First-principles data

When the Mo interstitial in 4H-SiC (4H polytype, neutral, 1e20 defects/cm³, 300 K, relaxation-time approximation) is calculated with PBEsol (partly with r2SCAN force constants) + T-matrix and Boltzmann transport (remark: the same calculation in r2SCAN missed its lab check; from a small supercell, whose images affect the defect strongly; the force constants are rough), the phonon frequency (below which 50% of the heat is carried) is 2.3 THz and the phonon mean free path (below which 50% of the heat is carried) is 1400 nm.